Simulation summary

r2SCAN+rVV10 gives the reaction Hf(NMe2)4 → Hf(NMe2)3* + NMe2* (Hf(NMe2)4 = tetrakis(dimethylamido)hafnium) at a full inhibitor layer of butylphosphonic acid (bound by BuPO3H2 → PC4H10O3* + ½ H2; 4.8 per nm²), less one molecule per cell, on pristine Pt(111) (in-plane cell area 1.67 nm²) (remark: not checked against measurements; a surface atom is drawn up, over an unknown barrier; from a constrained structure, not a true saddle; the reference layer relaxed to a lower form) a transition-state energy relative to the separated reactants of 2.72 eV, an activation barrier from the adsorbed state of 4.07 eV and an ETS(inhibited) − ETS(uninhibited), each at its best site of 6.11 eV.
r2SCAN+rVV10 gives the reaction Ru(EtCp)2 → C14H17Ru* + H* (by C-H scission; Ru(EtCp)2 = bis(ethylcyclopentadienyl)ruthenium) at a full inhibitor layer of 1-hexene (bound by BuCHCH2 → C6H11* + ½ H2; 2.7 per nm²) on pristine Cu(111) (in-plane cell area 1.48 nm²) (remark: not checked against measurements; an unconfirmed saddle) a transition-state energy relative to the separated reactants of 0.72 eV, an activation barrier from the adsorbed state of 1.62 eV and an ETS(inhibited) − ETS(uninhibited), each at its best site of 0.76 eV.